wurtzite GaN doped with 33.3% Gd on the cation sites, (0001) epitaxial film, biaxial strain of +1%, alloy modelled by one Ga32Gd16N48 SQS, spatially uniform P reversal passing through hexagonal BN-like layers
functional: r2SCAN+rVV10
spontaneous polarization (half the charge switched along c): 102.6 μC/cm²
mean travel of the anions relative to the cations: 1.143 Å
effective charge of an anion over its travel: -3.04 e

wurtzite AlN doped with 33.3% Y on the cation sites, (0001) epitaxial film, biaxial strain of -3%, alloy modelled by one Al32Y16N48 SQS, spatially uniform P reversal passing through hexagonal BN-like layers
functional: DFT (PBEsol)
spontaneous polarization (half the charge switched along c): 122.4 μC/cm²

gallium-doped wurtzite Zn0.67Mg0.33O (8.33% of the cation sites) with 4.17% compensating cation vacancies, stress-free, one Zn26Mg16Ga4O48 SQS, homogeneous ferroelectric reversal along the path through the layered-hexagonal nonpolar reference
functional: DFT (PBEsol)
spontaneous polarization (half the charge switched along c): 74.8 μC/cm²